Computed values

Compound, Space group, System, Functional, Remark, Result
SSe2, P21, "Cl_Se (site 2 of 2), 1 out of 24", rVV10, -, substitution energy 0.54 eV
Nb2Pd, Fmmm, -, MACE-MPA-0 (machine-learned potential), -, average volume per atom 17.0 Å3/atom
MnP-type NiSi, Pnma, "(001) surface, 11.0 Å slab", r2SCAN, -, surface energy σ 2.03 J/m²
CS2V2, P-3m1, "neutral S_C, relative to the pure elements, supercell of 35 atoms", r2SCAN, doubtful: it includes the strain energy of another functional's geometry, energy of formation 0.88 eV
Hf5Ir6Mg, C2/m, "Fe_Ir (next to 6 Hf, 4 Ir and 2 Mg), 1 out of 12", SCAN+rVV10, -, substitution energy 1.65 eV
MgTi2Pt2, P4/mbm, -, MACE-MPA-0 (machine-learned potential), without LO-TO splitting, highest phonon wavenumber at q = 0 (without LO–TO splitting) 283 cm-1
La3P2Pt3, Cmcm, -, rev-vdW-DF2, -, "near-Fermi-level density of states (DOS, window half-width ≈ 0.4 eV) 0.479 states/eV per atom"
Ge2Se2SnTe, Cmc21, "(010) surface, 9.1 Å slab", N12-SX, -, computed smallest direct gap 1.198 eV
C4HfNbV2, R3m, -, LDA, -, "near-Fermi-level density of states (DOS, window half-width ≈ 0.4 eV) 0.421 states/eV per atom"
As2Se3, P-3m1, "2D sheet, 1L", rVV10, -, electron effective mass 0.09 m_0
Cd4Sn5GeO16, P-1, "neutral O vacancy (site 8 of 8), 26-atom cell, from the pure elements", SevenNet-0+D3(BJ) (machine-learned potential), -, energy of formation 2.90 eV
Cs2F5Zn, P4/mmm, -, HSE06, -, "near-Fermi-level density of states (DOS, window half-width ≈ 0.4 eV) 0.423 states/eV per atom"